r2SCAN+rVV10 gives an O vacancy with 2 N in place of 2 O beside it near the interface of amorphous HfO2 on monolayer WS2 (1.1 Å into the amorphous HfO2 from interface 1) (remark: one site in one model; a metastable level in HSE06; involves a charge at which two N have bonded as N2 or its anion; includes a wider rearrangement of the stack; the same calculation in HSE06 missed its lab check) a transition level above valence band of monolayer WS2 (+2/+1) of 1.18 eV.